At the DFT-r2SCAN level, the Hf3ScCaN5 (100) surface (C2/m, no. 12) shows a vacuum work function of 1.38 eV. According to DFT-r2SCAN, Hf8AuC4PBr7 (Cm, no. 8) has a crystal density of 8.41 g/cc, an energy relative to competing phases of 136 meV/atom, a cohesive energy E_c of 5.82 eV atom⁻¹ and an electronic density of states at the Fermi level N(E_F) of 0.14 per eV per atom. According to DFT-r2SCAN, the Al5Si18C20PN4 (110) surface (Pm, no. 6) (remark: may be polar) has a surface formation energy of 3.09 J m-2. At the r2SCAN+rVV10 level, Ga2S3 (R-3m, no. 166) shows a net magnetization of 0.00 μ_B/atom.